Simulation summary

When thermal ALD of TiSi2 on Si-terminated C49-TiSi2(021) (axes a < c < b) from Ti(CH3)2Cp2, then Si2Cl6, then H2 (doses: 10 Pa for 2 s then 100 Pa for 10 s then 100 Pa for 10 s, with 5 s purges) is calculated with a mean-field microkinetic model on RPBE//rev-vdW-DF2 (worse than guessing on published processes) (remark: this model missed its lab check; the model has no sink for the precursor's carbon, so any that stays limits growth; no growth of TiSi2; that may be false, as this functional puts deposition too far uphill), the net Si loading per cycle at T = 100 °C is 0.00 atoms/nm², the net Ti loading per cycle at T = 100 °C is 0.00 atoms/nm², the net Si loading per cycle at T = 200 °C is 0.00 atoms/nm², the net Ti loading per cycle at T = 200 °C is 0.00 atoms/nm², the net Si loading per cycle at T = 300 °C is 0.00 atoms/nm² and the net Ti loading per cycle at T = 300 °C is 0.00 atoms/nm². We ran a mean-field microkinetic model on rev-vdW-DF2 (worse than guessing on published processes) on thermal ALD of ZrSi2 on Si-terminated ZrSi2(021) (axes c < a < b) from Zr(CH3)2Cp2, then Si2Cl6, then H2 (doses: 10 Pa for 2 s then 100 Pa for 10 s then 100 Pa for 10 s, with 5 s purges) (remark: this model missed its lab check; the model has no sink for the precursor's carbon, so any that stays limits growth; no growth of ZrSi2, with solid C favoured; that may be false, as this functional puts deposition too far uphill; not yet steady) and found that its net Si loading per cycle at T = 200 °C is 0.0063 atoms/nm² and its net Zr loading per cycle at T = 200 °C is 0.00 atoms/nm².